[r²SCAN+rVV10] (110) surface of germanium with every outermost atom terminated by a single hydrogen atom, etch step (*Ge)(*GeH)2GeCl + HCl(g) → (*Ge)(*GeH)GeCl2 + *GeH2 (HCl breaking the Ge-Ge chain bond), 1.36 nm² supercell (remark: not checked against measurements): reaction energy (from the separated reactants to the product) = 1.01 eV